Relaxed structures from a DFT study of the aqueous cleavage of the Ga-O bond of Ga(OH)2(H2O)-OZn(OH)(H2O)2 (a cluster model of an oxide of In, Ga, Zn or Sn, such as IGZO or ITO) by H2O2 (keeping its O-O bond); 3 further explicit waters

They can include metastable forms and fragments. Learned potentials proposed many of the starting structures.

An intermediate (1 Ga, 17 H, 12 O and 1 Zn atoms, singlet), relaxed in B3LYP-D4 in a continuum of water:
31
pbc="F F F"
O 0.552 0.022 1.422
Zn -1.021 0.231 0.156
O -0.423 2.265 -0.314
O -1.572 -1.862 0.387
O -0.258 -0.279 -1.727
Ga 1.577 -0.061 -2.059
O 1.778 1.761 -1.741
O 1.91 -0.69 -3.758
O -2.273 0.924 1.803
O 2.87 -0.303 0.374
O 2.546 -1.102 -0.803
O 0.845 -3.034 0.091
O -0.113 1.921 3.098
O -2.917 0.566 -0.941
H 0.423 -0.803 1.911
H 0.439 2.19 -0.82
H -0.206 2.749 0.497
H -1.899 -2.071 1.275
H -0.714 -2.361 0.292
H 2.588 1.952 -1.245
H 2.859 -0.723 -3.947
H -2.926 1.589 1.536
H -1.648 1.388 2.418
H 1.951 -0.167 0.816
H 0.27 1.188 2.517
H 1.481 -2.349 -0.251
H 0.884 -3.76 -0.549
H -3.663 0.053 -0.592
H 0.058 1.65 4.012
H -2.816 0.269 -1.86
H -0.58 -1.151 -1.999

The products' complex (1 Ga, 17 H, 12 O and 1 Zn atoms, singlet), relaxed in B3LYP-D4 in a continuum of water:
31
pbc="F F F"
O -1.297 0.664 -0.528
Zn -1.078 -1.19 0.298
O -1.451 -2.696 -0.876
O -0.621 -1.111 2.29
O 1.035 -1.384 -0.079
Ga 1.454 1.929 1.539
O 1.317 0.539 2.778
O -0.259 2.472 1.055
O 2.419 3.41 2.066
O 2.231 1.771 -1.087
O 2.276 0.963 0.123
O 0.325 -2.154 -2.681
O 0.353 0.545 -2.682
O -3.197 -0.967 1.029
H -0.929 1.391 0.068
H -0.45 -2.455 -2.096
H 1.121 -1.706 -0.999
H -1.378 -0.835 2.83
H 0.133 -0.463 2.513
H 1.32 0.854 3.693
H -0.267 3.355 0.657
H -0.759 0.706 -1.358
H 3.347 3.186 2.228
H 1.566 1.296 -1.648
H 1.515 -0.51 -0.051
H -2.39 -2.734 -1.107
H 0.375 -0.435 -2.835
H 0.48 -2.842 -3.344
H 0.163 0.955 -3.539
H -3.549 -1.769 1.449
H -3.807 -0.785 0.295

The reactants' complex (1 Ga, 17 H, 12 O and 1 Zn atoms, singlet), relaxed in B3LYP-D4 in a continuum of water:
31
pbc="F F F"
O 0.053 1.643 1.281
Zn -0.893 0.517 -0.331
O -2.173 -0.242 1.275
O 0.351 1.228 -1.744
O 0.297 -1.206 -0.014
Ga 1.139 -1.612 1.619
O 1.316 -3.418 1.952
O -0.008 -0.675 2.766
O 2.823 -0.814 1.694
O 2.783 1.203 -0.917
O 2.697 1.515 0.493
O -0.345 -0.384 -3.694
O -2.19 -0.539 -1.729
O -2.294 2.202 -0.536
H 0.09 -0.894 3.703
H -2.634 -1.054 1.015
H -1.522 -0.516 1.976
H -3.187 1.915 -0.787
H 0.12 2.141 -1.967
H 0.48 -3.888 1.814
H 0.084 1.023 2.045
H 3.53 -1.402 1.39
H 0.996 1.727 0.998
H 1.802 1.221 -1.227
H 2.808 0.611 0.931
H -0.585 0.118 -4.487
H 0.006 0.297 -3.035
H -2.365 -1.451 -1.45
H -1.654 -0.611 -2.562
H 0.886 -1.338 -0.77
H -2.411 2.684 0.299

The reactants' complex (1 Ga, 17 H, 12 O and 1 Zn atoms, singlet), relaxed in B3LYP-D4 in a continuum of water:
31
pbc="F F F"
O -0.013 1.649 1.046
Zn -0.936 0.468 -0.524
O -2.102 -0.691 -1.992
O -0.239 1.665 -1.914
O 0.142 -1.17 -0.059
Ga 1.466 -1.404 1.264
O 1.826 -3.182 1.582
O -1.989 -0.621 2.925
O 3.03 -0.513 0.791
O 2.34 1.703 -1.573
O 2.494 1.883 -0.146
O -0.975 0.497 -4.153
O -2.648 0.508 0.625
O 0.673 -0.425 2.645
H -0.995 -0.574 2.902
H -1.747 -0.458 -2.888
H -2.011 -1.652 -1.906
H -2.253 -0.118 3.711
H -0.558 2.572 -1.798
H 1.019 -3.672 1.8
H 0.218 1.03 1.784
H 3.612 -1.045 0.229
H 0.859 1.893 0.657
H 1.328 1.697 -1.697
H 2.74 0.957 0.174
H -0.2 0.072 -4.55
H -0.62 1.033 -3.378
H -2.463 0.098 1.524
H -3.362 -0.018 0.232
H 0.135 -1.853 -0.744
H 1.23 -0.331 3.431
